DFT results

## Cu2ZnO4 [Fd-3m]
DFT (r2SCAN) results
net spin moment: 0.57 Bohr magnetons per atom

## VNiSc<sub>2</sub>O<sub>6</sub> [R3, #146]
r2SCAN+rVV10 results
net spin moment: 0.30 Bohr magnetons per atom